Computed values

Calculations on Hg₇Cd₈TaTe₈Se₈ (P1, triclinic) with r²SCAN+rVV10 yield a D_calc of 6.78 g/cc, an energy above the convex hull of competing phases of 139 meV per atom, a cohesion energy of 2.40 eV/atom and a D(EF) of 0.13 per eV per atom.
With HSE06, we obtain for BiIn₃Te₄ (I4/mmm, tetragonal) a calculated bandgap of 0.0 eV.
With r2SCAN, we obtain for Al₁₅Si₈SbSe₈ (C2, monoclinic) (temperature: 300, carriers: holes, doping: 19) a ħω_po of 32 meV and an AMSET input longitudinal modulus of 105 GPa.
Calculations on Ca₆SnO₈ (Fm3̄m, cubic) with HSE06 yield a calculated Eg (direct) of 4.92 eV and a calculated Eg (with SOC) of 4.90 eV.
With r2SCAN, we obtain for Ba₂PtCu (Amm2, orthorhombic) an E_f of -0.5 eV/atom.
Calculations on Cu₃ScO₆ (P3̄m1, trigonal) with r2SCAN yield a shear modulus of 46 GPa and a Young modulus of 124 GPa.
With HSE06, we obtain for Dy6MoO12 (R-3) an E_f of -3.4 eV/atom.
Calculations on calcium carbodiimide (CaCN₂) (R3̄m, rhombohedral) with the study of doping limits (r²SCAN, against HSE06's band edges) yield a p-type doping limit above the VBM of 0.97 eV and a depth of the n-type pinning level below the bottom of the conduction band of -0.01 eV.